Simulation summary

Compound & Symmetry & Case & Theory & Remark & Result & observed \\
\hline
ordered Ga$_{0.5}$Al$_{0.5}$P$_{0.5}$As$_{0.5}$ & Pmm2, no. 25 & point defect Ga$_\text{As}^{0}$, periodic cell with 32 atoms & r2SCAN & - & calculated energy gap between occupied and unoccupied states 0.000 eV & - \\
ordered Hf$_{0.5}$Zr$_{0.5}$SnS$_{4}$ & C222, no. 21 & - & PBE & - & average electron effective mass 0.63 mₑ & - \\
alpha-strontium disilicide & - & (001) facet, 9.7 Å thick & revPBE & doubtful: it includes the strain energy of another functional's geometry & γ$_{surf}$ 0.79 J m⁻² & - \\
ordered In$_{0.5}$Ga$_{0.5}$As$_{0.5}$Sb$_{0.5}$ & P3m1, no. 156 & (11$\bar{2}$0) facet, 8.7 Å thick & PBE+D4 & - & IP 4.89 eV & - \\
CoFe & - & (100) thin film, thickness ~8 Å, Pt replacing the outermost Fe atoms & r2SCAN & - & work function φ 4.81 eV & - \\
AuAgIn & F-43m & (110) surface, 6.8 Å film & PBEsol & - & avg. NN distance r$_{NN}$ 2.716 Å; slab thickness between the outermost nuclei 4.582 Å; shortest interatomic distance 2.701 Å & - \\
GeSiO4 & C2221 & (110) surface, 5.0 Å film & HSE06@PBE & - & calculated lowest direct bandgap 6.335 eV & - \\
Ga3P2As & Imm2 & - & PBEsol & - & unit-cell parameter a 3.896 Å; unit-cell parameter b 11.69 Å; lattice constant c 5.508 Å; ρ 4.584 g/cm3; avg. NN distance r$_{NN}$ 2.367 Å; shortest interatomic distance 2.355 Å & - \\
VSnH & P$\bar{6}$m2, no. 187 & (11$\bar{2}$0) facet, 6.5 Å thick & PBEsol & - & work function φ 4.20 eV & - \\
NbPt2Si3 & Pmc21 & neutral Si vacancy (next to 4 Nb and 2 Pt), 24-atom cell, from the pure elements & PBEsol & - & defect formation enthalpy ΔH$_{f}$ 3.11 eV & - \\
rock-salt YBi & Fm-3m & - & RPBE & doubtful: it includes the strain energy of another functional's geometry & ΔH$_{f}$ -0.90 eV per atom & formation enthalpy = -44 kcal/mol (NaCl type) \\
MoNbSe$_{4}$ & P$\bar{6}$m2, no. 187 & point defect Cl$_\text{Se}$ (next to 3 Nb), Cl doping level: 6.25% & GFN1-xTB (tight binding) & doubtful: it relaxed to a cell whose proportions differ from the given one's by over 8% & near-Fermi-level density of states (DOS, window half-width ≈ 0.4 eV) 0.444 states/eV per atom & - \\
IrCuAl$_{2}$ & P4/mmm, no. 123 & (110) facet, 10.5 Å thick & PBEsol & - & γ$_{surf}$ 1.61 J m⁻² & - \\
lead sulfide & - & (001) thin film, thickness ~15 Å, Cd replacing the outermost Pb atoms & HSE06 & - & calculated electronic band gap 0.16 eV & - \\
CdCu$_{2}$ & I4/mmm, no. 139 & - & PBE & - & unit-cell parameter a 3.076 Å; lattice constant c 9.431 Å; ρ 8.915 g/cm3; avg. NN distance r$_{NN}$ 2.601 Å; shortest interatomic distance 2.512 Å & CdCu2 (P63/mmc): density = 9.01 g/cm³ \\
Hf$_{2}$ZrSe$_{6}$ & C2/m, no. 12 & 2D sheet, 1L nanosheet & vdW-DF-cx & - & IP 5.58 eV & - \\
WMoC & P21212 & neutral C vacancy (next to 4 Mo and 2 W), 24-atom cell, from the pure elements & r2SCAN+rVV10 & - & defect formation enthalpy ΔH$_{f}$ 0.94 eV & - \\
ordered Sc$_{0.4}$In$_{0.4}$Al$_{0.1}$Ga$_{0.1}$N & Pm, no. 6 & - & PBEsol & - & ρ 6.457 g/cm3; avg. NN distance r$_{NN}$ 2.211 Å; unit-cell parameter a 5.520 Å; unit-cell parameter b 3.186 Å; lattice constant c 12.94 Å; conventional-cell β 98.18 degrees & - \\
CoRuAl$_{2}$ & P4/mmm, no. 123 & (110) facet, 6.2 Å thick & PW91 & doubtful: it includes the strain energy of another functional's geometry & γ$_{surf}$ 2.28 J m⁻² & - \\
ordered Zr$_{0.5}$Ti$_{0.5}$N & P4/mmm, no. 123 & - & MACE-MPA-0 (machine-learned potential) & - & ΔH$_{f}$ -1.68 eV per atom & - \\
K2ReI6 & Fm-3m & - & HSE06 & - & highest spin magnetic moment among all atomic sites 2.716 Bohr magnetons & - \\
InGa$_{5}$N$_{6}$ & Cm, no. 8 & - & HSE06@PBE & - & calculated electronic band gap 2.42 eV & - \\
Pb$_{3}$HfZrTiO$_{9}$ & Cm, no. 8 & - & PBE & - & hole effective mass (harmonic mean over directions) 0.758 mₑ; energy of mixing ΔE$_{mix}$ (reference states: Pb$_{3}$Zr$_{2}$TiO$_{9}$ and Pb$_{3}$Hf$_{2}$TiO$_{9}$, both in space group Cm) 0.453 meV atom⁻¹ & - \\
MgI$_{2}$O$_{6}$ & P3, no. 143 & - & HSEsol & - & calculated lowest direct bandgap 4.340 eV & - \\